Calculated properties

| Compound | Space group | Case | Theory | Remark | Result | observed |
|---|---|---|---|---|---|---|
| berndtite (SnS₂) | #164 | two-dimensional (2D) nanosheet, 1 layer | r2SCAN+rVV10 | - | electron affinity (EA) 5.18 eV | SnS2 (P-3m1): electron affinity = 4.16 eV (single crystal, 300 K, slight surface contamination, possible band bending, XPS and IPES) |
| β-Si₃N₄ | #176 | O(N) (site 2 of 2), 1 in 16 | PBE+D3(BJ) | doubtful: it includes the strain energy of another functional's geometry | substitution energy E_sub 1.17 eV | - |